Calculated properties

Formula, Space group, System, Theory, Remark, Substitution energy [eV]
MgLa3Al2, P4/mmm, "Zn substituting for Al, 1 in 8", OFR2, doubtful: it includes the strain energy of another functional's geometry, 0.10
Ti4AuC2As, P-6m2, "copper-for-gold substitution (CuAu), 1-in-4 replacement", vdW-DF-cx, doubtful: it includes the strain energy of another functional's geometry, 1.08
Ir7Cu, Fm-3m, "lithium-for-copper substitution (LiCu), 1-in-4 replacement", DFT-r2SCAN, -, -1.29
antiperovskite Sr3SnO, Pm-3m, "sulfur-for-oxygen substitution (SO), 1-in-7 replacement", DFT-PBEsol, -, 2.47
Ca2Pt3AuGe4, C222, "indium-for-germanium substitution (InGe) (site 1 of 3), 1-in-12 replacement", PET-MAD-S 1.6 (machine-learned potential), -, 0.09
Ti2Ni3CuAl2, P3m1, "Pd substituting for Ni (next to 3 Al, 1 Cu, 3 Ni and 4 Ti), 1 in 12", DFT-r2SCAN, -, -0.05
Pd4In3, R-3, "Ag substituting for In, 1 in 12", DFT-r2SCAN, -, 0.85
Ca4Zr3TaN8, R-3m, "arsenic-for-nitrogen substitution (AsN) (next to 3 Ca and 3 Zr), 1-in-16 replacement", DFT (LDA), doubtful: it includes the strain energy of another functional's geometry, 4.98